Simulation summary

NiSiO3 (space group R-3) / PBEsol+U / largest single-site spin moment (m_max): 1.792 Bohr magnetons
AcCsSSe (space group R3m) / GGA-PBEsol / B0: 32 GPa
Al4MgCa (space group F-43m) / AM05 / volume: 20 Å³ per atom
AlPOS3 (space group P1) / GGA-PBEsol / theoretical smallest direct gap: 2.975 eV
AlB2-type TaB2 (space group P6/mmm), under biaxial strain of +2.4% in the (10-10) plane / vdW-DF-cx / lowest zone-centre optic mode frequency (negative when imaginary): 341.8 cm^-1
ordered Cd0.4Hg0.4Zn0.2Te (space group R3m) / HSE / theoretical Eg: 0.7 eV
ordered Ge0.25Si0.75 (space group C2/m) / GGA-PBEsol / lowest zone-centre optic mode frequency (negative when imaginary): 88.50 cm^-1 / average κL at room temperature: 48.36 W/(m K) / isotropic average of the lattice thermal conductivity tensor at room temperature in the absence of isotopic disorder: 53.40 W/(m K) [experiment: Ge0.25Si0.75 (alloy, amorphous): thermal conductivity 0.76 W/(m K) (film, differential 3-omega)]
ordered Ga0.6Al0.4P0.4Sb0.6 (space group R3m) / MACE-MPA-0 (machine-learned potential) / lowest zone-centre optic mode frequency (negative when imaginary): 34.63 cm^-1
ordered In0.25Ga0.75P0.75As0.25 (space group R3m), fixed InGa3P3Sb cell / HSE / theoretical smallest direct gap: 0.740 eV
Au3Pt (space group C2/m) / r2SCAN+SOC / volume: 17 Å³ per atom
ordered Ga0.375Al0.625As0.5P0.5 (space group R3m) / GGA-PBEsol / C13: 39.99 GPa / C33: 154.4 GPa / C44: 38.86 GPa / Poisson's ratio νH in the Hill approximation: 0.262 / Vickers hardness HV from an empirical formula: 6.688 GPa / longitudinal acoustic velocity (polycrystalline average): 6.093 km/s
Ba5Mg (space group P4/mmm) / r²SCAN / near-Fermi-level density of states (DOS, window half-width ≈ 0.2 eV): 1.560 states/eV per atom / direction-averaged Drude plasma frequency: 1.996 eV / intraband plasma energy for polarisation parallel to the basal plane: 2.215 eV / unscreened plasma frequency along c: 1.462 eV / direction-averaged ρλ: 34.16 10⁻¹⁶ Ω m² / (ρλ)_ab: 27.75 10⁻¹⁶ Ω m²
ordered Na0.75Li0.25Cl0.75Br0.25 (space group P4/mmm) / BEEF-vdW / electron band mass: 0.41 m_e
ordered MnFe2Al1.5In1.5 (space group I4/mmm) / GGA-PBEsol (remark: doubtful: it relaxed to a cell whose proportions differ from the given one's by over 8%) / lowest zone-centre optic mode frequency (negative when imaginary): 45.36 cm^-1
WGe2 (space group I4/mmm), +1.5% uniaxial deformation along [100], cell otherwise fixed / HSE / lowest zone-centre optic mode frequency (negative when imaginary): 159.6 cm^-1
Ga2ZnLa (space group P4/mmm) / SevenNet-0 (machine-learned potential) / B0: 59 GPa
CsCl-type RhIn (space group Pm-3m), -2% biaxial strain in the (001) plane / r2SCAN+rVV10 / theoretical Eg: 0.0 eV
Sr2SnS3 (space group C2/c) / GGA-PBEsol / volume: 26 Å³ per atom
CrTi4 (space group I4/m) / DFT-LDA / near-Fermi-level density of states (DOS, window half-width ≈ 0.2 eV): 1.432 states/eV per atom
Bi2Mg2Ca (space group P-3m1), at 0.5 GPa / r²SCAN / volumetric strain: -1.251 %
CuRuNb2 (space group Cmmm) / SevenNet-0 (machine-learned potential) / E_form: 0.0 eV atom⁻¹
Nb2Ba2O7 (space group C2/m), +3% uniaxial deformation along [010], cell otherwise fixed / HSE / theoretical smallest direct gap: 5.750 eV
AlCdAsSe (space group R3m) / GGA-PBEsol / E_form: -0.5 eV atom⁻¹
AuV (space group P4/nmm) / GGA-PBEsol / volume: 15 Å³ per atom
NbTaCS2 (space group C2/m), fixed TaNbCSe2 cell / rVV10 / near-Fermi-level density of states (DOS, window half-width ≈ 0.2 eV): 0.309 states/eV per atom
RbK2I3 (space group P-3m1) / GGA-PBEsol / B0: 12 GPa
NiCr4AgS8 (space group F-43m) / PET-OMat-S (machine-learned potential) / longitudinal acoustic velocity (polycrystalline average): 5.234 km/s / isotropic aggregate VS: 2.772 km/s / Debye characteristic temperature from elastic data: 355.1 K
InNi6W (space group P4/mmm) / r²SCAN / density: 11.17 g/cm³ / average nearest-neighbor distance ⟨dNN⟩: 2.519 Å / lattice constant a: 3.642 Å / unit cell dimension c: 7.297 Å / mean distance d_avg of the 12 nearest atoms from the W site: 2.525 Å
Ti4CSb2N (space group P-3m1) / r2SCAN+SOC / near-Fermi-level density of states (DOS, window half-width ≈ 0.2 eV): 0.563 states/eV per atom
thortveitite-type In2Si2O7 / GGA-PBEsol / Debye characteristic temperature from elastic data: 518.7 K
Pb2AlNbO6 (space group P4/mmm) / MACE-MPA-0 (machine-learned potential) / C44: 98.32 GPa / Poisson's ratio νH in the Hill approximation: 0.268 / longitudinal acoustic velocity (polycrystalline average): 5.935 km/s / isotropic aggregate VS: 3.341 km/s / Debye characteristic temperature from elastic data: 473.1 K
ordered Ga0.5In0.5Se (space group R3m) / PET-MAD-S 1.6 (machine-learned potential) / lowest zone-centre optic mode frequency (negative when imaginary): 56.30 cm^-1